| formula | symmetry | system | experiment | theory | remark | result |
|---|---|---|---|---|---|---|
| (0001) Sc$_2$Pd$_2$Sn surface | #166 | 14.7 Å thick film | - | DFT-HSE06 | - | density of states within about 0.2 eV of the Fermi level 0.523 states/eV per atom |
| Zr$_2$Ni$_4$GaSb | #164 | - | - | DFT-HSE06 | - | density of states within about 0.4 eV of the Fermi level 0.384 states/eV per atom |
| (110) Cs$_5$HBr$_4$ surface | #139 | 10.7 Å thick film | - | DFT-PBEsol | - | surface energy 0.08 J/m2 |
| InSiTe$_3$ | #12 | sheet, 1L nanosheet | - | r²SCAN+D3(BJ)+SOC | doubtful: it includes the strain energy of another functional's geometry | formation energy -0.22 eV/atom |
| (100) LaFeCoB$_2$ surface | #119 | 7.3 Å thick film | - | DFT-HSE06 | doubtful: it includes the strain energy of another functional's geometry | surface energy 2.49 J/m2 |
| Pd$_7$Sn | #225 | arsenic replacing tin, site fraction 1/4 | - | DFT-PBEsol | - | substitution energy 1.07 eV |
| Ag$_4$Ga$_4$Se$_3$S$_5$ | #1 | - | - | PBEsol+D3 | - | theoretical band gap 0.83 eV |
| ZrTi3Mn2 | P4/mmm | - | - | vdW-DF-cx | - | density of states within about 0.4 eV of the Fermi level 1.191 states/eV per atom |
| open-framework Si (Si24) | #63 | beryllium at a substitutional site (site 2 of 3), 1.67% Be doping | undoped Si (open-framework Si24, Cmcm): band gap 1.3 eV (quasidirect) | DFT-HSE06 | - | theoretical widest gap near the Fermi level 0.446 eV; theoretical gap between filled and empty levels 0.000 eV |
| α-MoO$_3$ | #62 | lithium replacing molybdenum, 25% Li doping | undoped MoO3 (Pnma): optical gap 3.05 eV | optB86b-vdW | doubtful: the moment doesn't fit the electron count, so bands are partly filled on this k-mesh | theoretical widest gap near the Fermi level 0.795 eV; theoretical gap between filled and empty levels 0.000 eV |
| ZrGeSSe3 | Cmc21 | sheet, 1 layer | - | PET-OMat-S+D3(BJ) (machine-learned potential) | - | formation energy -0.76 eV/atom |
| V5Mo3 | P4/mmm | Hf substituting for Mo (site 2 of 2), 1 in 12 | - | DFT-HSE06 | - | density of states within about 0.4 eV of the Fermi level 0.928 states/eV per atom |
| Ga$_3$BP$_2$Sb$_2$ | #8 | - | - | DFT-PBEsol | - | volume 21.5 Å³/atom |
| stannite Cu2HgGeS4 | I-42m | - | Cu2HgGeS4 (high-temperature orthorhombic, Pmn21): band gap 1.6 eV | DFT-HSE06 | - | theoretical widest gap near the Fermi level 1.124 eV; theoretical gap between filled and empty levels 1.124 eV |
| (110) CoNi$_2$Sn$_4$ surface | #12 | 11.3 Å thick film | - | r²SCAN+rVV10 | doubtful: it includes the strain energy of another functional's geometry | surface energy 1.48 J/m2 |
| (100) Co$_2$Pt surface | #62 | 7.7 Å thick film | - | DFT-HSE06 | doubtful: the cells may be in different spin or electronic states, so their differences needn't come from the stated change | density of states within about 0.2 eV of the Fermi level 0.252 states/eV per atom; spin polarisation near the Fermi level -4.23 %; largest spin moment on one atom 2.332 μB |
| ZrTi$_4$Pt$_3$Si$_8$ | #6 | palladium replacing platinum (site 2 of 3), site fraction 1/6 | - | r²SCAN+rVV10 | - | substitution energy 0.19 eV |
| Au4InP10 | R3m | neutral N interstitial, 30-atom cell, from the pure elements | - | DFT-r2SCAN | - | formation energy 1.50 eV |
| (11-20) NiAs-type CoSb surface | - | 9.6 Å thick film | - | DFT (LDA) | - | theoretical band gap 0.00 eV |
| PdAu$_2$Zn$_5$ | #12 | platinum replacing palladium, site fraction 1/4 | - | optB88-vdW | - | density of states within about 0.4 eV of the Fermi level 0.234 states/eV per atom |
| Sc$_2$RhZn | #123 | - | - | PET-OMat-S (machine-learned potential) | - | lowest optical phonon at the zone centre (negative if imaginary) 119.8 cm⁻¹ |
| L12 AgCu$_3$ | #221 | - | - | EAM (force field) | - | shear modulus (Hill average) 48.95 GPa; Young's modulus (Hill average) 132.1 GPa; elastic constant C11 180.0 GPa; elastic constant C12 128.5 GPa; elastic constant C44 75.16 GPa; Poisson's ratio (Hill average) 0.349 |
| Hf$_3$Ti$_2$C$_2$N$_3$ | #166 | neutral titanium-on-hafnium antisite defect (next to 6 C), 40-atom supercell, referenced to the pure elements | - | r²SCAN+rVV10 | - | formation energy 0.19 eV |
| NbSeSI2 | P-1 | - | - | optB88-vdW | - | hole mass (harmonic mean over directions) 1.452 m_e |